First-principles data

Formula	Space group	System	Functional	Remark	Result
TiO2 in the anatase structure with 1 interstitial Be accompanying 1 Be-for-Ti substitution per 16 formula units	-	lowest-energy configuration found, zero stress, space group P1	DD-PBE0 on r2SCAN+rVV10 geometries	not checked against measurements	calculated band gap 3.74 eV
decomposition of surface-bound CH3C(C)CHC(CH3)CHO to surface-bound CH3C(C)CHC(CH3)CO and hydrogen adatom on Ru(0001)	-	-	r2SCAN+rVV10//rev-vdW-DF2	the same calculation in rev-vdW-DF2 missed its lab check	activation barrier from the adsorbed reactant 0.10 eV
β-Si3N4	P63/m, #176	carbon-for-silicon substitution paired with an interstitial oxygen atom, charge -1, spin 1/2, about C1 symmetry, nucleus: N with 2 Si at 1.71 Å, with the most spin	HSE06	this charge is never the stable one	principal ¹⁴N hyperfine value (smallest in size) -11.8 MHz; principal ¹⁴N hyperfine value (middle in size) -12.4 MHz; principal ¹⁴N hyperfine value (largest in size) 99.5 MHz; core-polarization part of the isotropic ¹⁴N hyperfine coupling -36.6 MHz
gas-phase EI fragmentation PtOCl2 + e⁻ → [PtCl2]⁺ + O + 2e⁻	-	-	B2GP-PLYP-D3(BJ)//ωB97X-D3(BJ)	not checked against measurements; a ground state's spin is unsure	thermochemical threshold energy at 0 K 12.99 eV